Computed values

Task: estimate the ADP (force field) result for hcp copper (P6_3/mmc, #194) (+1.5% biaxial strain in the (0001) plane).
Answer: strain energy 4.139 meV per atom and average in-plane normal stress (+ tensile, − compressive) 3.662 GPa